{"formula": "Ti(cyclo[CCHCHCHCH]) adsorbed on Al-terminated γ-TiAl(110)", "xc": "rev-vdW-DF2", "shortest bond from adsorbate Ti to surface Ti [Å]": 2.62, "shortest bond from adsorbate Ti to surface Al [Å]": 2.75, "shortest bond from adsorbate C to surface Al [Å]": 1.99, "longest Ti-C bond length within the adsorbate [Å]": 2.40, "longest C-C bond length within the adsorbate [Å]": 1.45}
{"formula": "Mo(NtBu)2(NMe2)2 adsorbed on bare Co(0001)", "case": "not dissociated, surface concentration 0.68E14 cm-2", "xc": "r2SCAN+rVV10", "remark": "partly dissociated, with a bond stretched by over 18%", "shortest bond from adsorbate Mo to surface Co [Å]": 2.32, "shortest bond from adsorbate N to surface Co [Å]": 1.95, "largest change in Mo-N bond length on adsorption [Å]": 0.365, "largest change in C-N bond length on adsorption [Å]": 0.067, "largest change in C-H bond length on adsorption [Å]": 0.018}
{"formula": "a-SiO₂ slab with 4.1 surface OH per nm²", "case": "reaction O-H* + Hf(OiPr)4 → O-Hf(OiPr)3* + iPrOH (Hf(OiPr)4 = tetraisopropoxohafnium) at a full inhibitor layer of acetic acid (bound by AcOH + OH* → C2H3O2* + H2O; 3.4 per nm²), 1.45 nm² supercell", "xc": "ωB97M-V//r2SCAN+rVV10", "remark": "not checked against measurements; from a constrained structure, not a true saddle; one patch of a glass that a learned potential made; the slab has a lower form; the true top may be higher", "transition-state energy (relative to the separated reactants) [eV]": -0.85, "activation barrier (from the adsorbed state) [eV]": 1.00, "shift of the transition-state energy by the inhibitor (inhibited less uninhibited surface, each at its best site) [eV]": 0.40}
{"formula": "4H-SiC", "sg": "P63mc", "case": "F on C's site next to N on C's site, 4H polytype, charge -1, spin 1/2, on the hexagonal site of C and the quasi-cubic site of C, about C1 symmetry, nucleus: Si with 3 C at 1.89 to 1.94 Å, 2.97 Å from the atom with the most spin", "xc": "r2SCAN on HSE06 geometries", "remark": "the isotropic part lacks core polarization", "isotropic ²⁹Si hyperfine coupling a [MHz]": -299, "axial ²⁹Si hyperfine coupling b (A∥ = a + 2b) [MHz]": -20.1}
{"formula": "a-Al₂O₃ slab with 7.2 surface OH per nm²", "case": "reaction O-H* + MoCl5 → O-MoCl4* + HCl at a full inhibitor layer of dichlorodimethylsilane (bound by SiMe2Cl2 + H* → SiC2H6Cl* + HCl; 3.6 per nm²), less one molecule per cell,, 1.11 nm² surface unit cell, gas-phase pressure of 10 Pa", "xc": "transition-state theory on r2SCAN+rVV10", "remark": "not checked against measurements; one patch of a glass that a learned potential made; the slab has a lower form; with estimated vibrations", "Arrhenius activation energy of the reaction from the adsorbed state (400 °C) [eV]": 1.04, "log10 of the prefactor of the reaction from the adsorbed state in s⁻¹ (400 °C)": 11.7, "log10 of the rate constant of the reaction from the adsorbed state in s⁻¹ (400 °C)": 3.9, "log10 of the reverse rate constant in s⁻¹ (400 °C)": 10.8, "log10 of the reaction probability per collision (400 °C)": -8.9}
{"formula": "the gas-phase ion-pair formation e⁻ + TeO2Cl → TeO2⁺ + Cl⁻ + e⁻", "xc": "ωB97M-V//ωB97X-D3(BJ)", "remark": "not checked against measurements", "thermochemical threshold energy at 0 K [eV]": 8.39}
{"formula": "cubic BAs", "case": "carbon on the boron site", "xc": "DD-RSH-CAM", "remark": "this method missed its lab check on levels", "zero phonon line (hole capture at charge 0) [eV]": 1.47, "relaxation energy (hole capture at charge 0) [eV]": 0.08, "emission peak if radiative (hole capture at charge 0) [eV]": 1.39, "emission width at 300 K (hole capture at charge 0) [eV]": 0.15}
{"formula": "polar orthorhombic (Pca21) Hf0.5Zr0.5O2 with Y on 18.8% of the cation sites and compensating vacancies on 4.69% of the O sites", "case": "stress-free, one quasi-random Hf13Zr13Y6O61 cell, single domain, axis 1 the long one and 3 along the polarization as counted from fluorite", "xc": "r2SCAN+rVV10", "remark": "not checked against measurements; the polar phase is strongly distorted; a more distorted form of the stress-free polar phase is lower", "piezoelectric constant d31 [pm/V]": 1.6, "piezoelectric constant d32 [pm/V]": -2.1, "piezoelectric constant d15 [pm/V]": 1.7, "piezoelectric constant d24 [pm/V]": 9.9}
{"formula": "amorphous In-Ga-O with In:Ga = 1:2", "case": "Ga atom (bonded to 6 O; 3.62 Å from the defect) at an O vacancy holding two H (charge +2; as one H on metal and a hydroxyl; the missing O was bonded to 4 Ga; nearest metals Ga at 1.8 Å, Ga at 2.0 Å, Ga at 2.2 Å, Ga at 2.2 Å and Ga at 3.3 Å)", "xc": "DFT (r2SCAN)", "remark": "not checked against measurements; a learned potential made the glass; without the cell's charged background, about 0.2 eV higher per unit of positive charge; with the core hole its sign may differ", "initial-state Ga 1s binding-energy shift (relative to its element's mean in the defect-free film) [eV]": -0.39, "initial-state Ga 1s binding-energy shift (relative to the same atom without the defect) [eV]": 0.02}
{"formula": "amorphous InGaZnO4 with 6.9 OH per nm²", "case": "C atom (in C10H14InO4; bonded to H and 2 C; one of 2 alike) of the adsorbed product of the step O-H* + In(acac)3 → O-In(acac)2* + Hacac, coverage 0.86 per nm²", "xc": "HSE06 ΔSCF on r2SCAN+rVV10 geometries", "remark": "not checked against measurements; one small patch, and a learned potential made the glass; the surface is metastable, as it has a lower form; the product may have lower forms", "core-level C 1s binding-energy shift (relative to C bonded to H and 2 C in gaseous In(acac)3) [eV]": -0.54}
{"formula": "lithium- and aluminum-codoped wurtzite ZnO, with 25% and 25% of cation sites occupied, respectively", "case": "fully relaxed, single Zn₂₄Li₁₂Al₁₂O₄₈ SQS", "xc": "DFT (r2SCAN)", "remark": "not checked against measurements", "lattice constant a [Å]": 3.168, "lattice constant c [Å]": 5.049}
{"formula": "non-crystalline In–Ga–Zn oxide with [In]:[Ga]:[Zn] = 5:1:6", "case": "Zn atom (bonded to 4 O at 1.96 to 2.06 Å), quenched structure 3, no defects", "xc": "DFT (r2SCAN)", "remark": "such values missed their lab check; a learned potential made the glass", "quadrupole coupling C_Q of ⁶⁷Zn [MHz]": 13.7, "field-gradient asymmetry η": 0.39}
{"formula": "gas-phase reaction Al(C2H5)2(CH3O) → Al(C2H5)(CH3O)(CH2) + CH3", "xc": "ωB97M-V//PBE0-D3(BJ)", "remark": "not checked against measurements", "reaction enthalpy at 298 K [kJ/mol]": 345.9}
{"formula": "cubic Al3 Sc1", "sg": "Pm-3m, cubic", "case": "V_Al–I complex, 4 Sc and 8 Al around I, counting Al vacancy formation relative to pure Al, I supplied by HI with loss of H₂", "xc": "RPBE on rescaled r2SCAN geometries", "remark": "not checked against measurements", "solution energy (without zero-point energy) [eV]": 3.15, "solution energy (with zero-point energy from r2SCAN) [eV]": 3.16}
{"formula": "the reaction Al(CH3)Cl2* → Al(CH3)Cl* + Cl* on Al/Ni-terminated NiAl(110)", "xc": "RPBE//rev-vdW-DF2", "activation barrier from the adsorbed reactant [eV]": 0.51, "energy of the transition state relative to the gas-phase reactant [eV]": -0.11}
{"formula": "Nb4N3", "sg": "I4/mmm", "case": "Ru on Nb's site, the lowest of the inequivalent sites, rich limits set by the pure elements or spontaneous vacancies, ignoring other compounds", "xc": "RPBE on r2SCAN geometries", "remark": "not checked against measurements", "solution energy (Nb-rich, Ru from bulk Ru) [eV]": 2.16, "solution energy (N-rich, Ru from bulk Ru) [eV]": 0.79}